{"compound": "Fe2Pt3", "space_group": "Fdd2", "system": "(010) surface, 9.7 Å film", "method": "DFT (r2SCAN)", "remark": "doubtful: the cells may differ in a second way, such as a distortion that only some of them made, so their differences needn't come from the stated change", "net magnetic moment μ [μB/atom]": 1.53}
{"compound": "Cs2NaCrF6", "space_group": "Fm-3m", "method": "r²SCAN+rVV10", "net magnetic moment μ [μB/atom]": 0.30}
{"compound": "HfFe2Al", "space_group": "Immm", "method": "OFR2", "net magnetic moment μ [μB/atom]": 0.23}
{"compound": "IrNi4", "system": "(100) thin film, slab thickness ca. 8 Å, Miller indices {310} in the underlying cubic lattice, Cu substitution at the outermost Ni positions", "method": "HISS", "net magnetic moment μ [μB/atom]": 0.84}